formula & space group & case & functional & remark & result \\
\hline
cubic InSc$_{3}$O & Pm-3m & - & HSE12s & - & DOS within ~0.4 eV of E$_{F}$ 0.632 states/eV per atom \\
orthorhombic RuNbP(001) surface & Pnma & thickness t = 3.6 Å & GGA-PBEsol & - & work function φ 4.1 eV \\
monoclinic In$_{6}$Ag$_{4}$Au$_{5}$ & Cm & zinc at the silver position (Zn$_{Ag}$) (site 3 of 4), sublattice concentration 1/12 & r²SCAN & - & DOS within ~0.4 eV of E$_{F}$ 0.343 states/eV per atom \\
MgZrRhIn & F-43m & neutral Mg-on-Rh antisite, 32-atom cell, from the pure elements & AM05 & doubtful: it includes the strain energy of another functional's geometry & formation energy 3.2 eV \\
GaAl3SbPAs2 & Amm2 & - & GGA-PBEsol & doubtful & ε$_{∞}$ (isotropic average) 10.82; long-wavelength index of refraction (isotropic average) 3.289 \\
BiAs2S4 & P1 & Ge substituting for Bi (site 1 of 2), 1 in 4 & GGA-PBEsol & - & substitution energy E$_{sub}$ 0.7 eV \\
tetragonal SnCuAg$_{2}$Te$_{4}$ & I-42m & - & GGA-PBEsol & - & elastic modulus C$_{33}$ 65.21 GPa; elastic modulus C$_{44}$ 19.09 GPa; Poisson's ratio (Voigt–Reuss–Hill average) 0.387; longitudinal sound velocity v$_{l}$ (polycrystalline) 3.283 km/s; isotropic aggregate V$_{S}$ 1.410 km/s; elastic-constant Debye temperature T$_{D}$ 152.8 K \\
monoclinic Pt$_{3}$CoFe$_{4}$ & C2/m & copper at the platinum position (Cu$_{Pt}$) (next to 4 Co and 8 Fe), sublattice concentration 1/12 & HSE & doubtful: the cells may differ in a second way, such as a distortion that only some of them made, so their differences needn't come from the stated change & substitution energy E$_{sub}$ 0.6 eV \\
monoclinic GaLa$_{2}$Ag$_{3}$O$_{6}$ & C2/m & - & r²SCAN & - & electron effective mass 0.63 m₀ \\
Ir8In & I4/mmm & - & DFT-LDA & - & DOS within ~0.2 eV of E$_{F}$ 1.177 states/eV per atom \\
monoclinic Bi$_{2}$Sb$_{2}$STe$_{5}$ & Cm & sheet, 1 ML & SevenNet-l3i5+D3(BJ) (machine-learned potential) & - & ΔE$_{f}$ -0.2 eV atom⁻¹ \\
orthorhombic Cd$_{6}$STe$_{5}$ & C222 & selenium at the tellurium position (Se$_{Te}$) (site 1 of 3), sublattice concentration 1/20 & GGA-PBEsol & - & substitution energy E$_{sub}$ -0.3 eV \\